crystal, system, theory, remark, result
near-interface Ga vacancy in a pseudomorphic Al0.5Ga0.5N/GaN(0001) heterostructure, "4.1 Å into the Al0.5Ga0.5N from interface 1, the Ga face, (0001), of GaN against Al0.5Ga0.5N, at a site bonded to 4 N", HSE06, one site in one model; a broken-symmetry spin state, "total spin magnetic moment (q = +1) 0.00 μ_B; minimum N–N distance across the vacancy (q = +1) 3.56 angstrom; maximum Hirshfeld spin moment on a single atom (N), charge state +1 -0.74 μ_B"
"hydroxylated hexagonal La2O3(0001), with 10.0 OH per nm²", "In atom (in C2H6In; bonded to 2 C, and to 2 O of the surface) of the adsorbed product of the step O-H* + InMe3 → O-InMe2* + CH4, coverage 0.83 per nm²", r²SCAN on r²SCAN+rVV10 geometries, "one of several forms of this termination; the surface is metastable, as it has a lower form; the product may have lower forms", In Bader charge (ground state) 1.43 e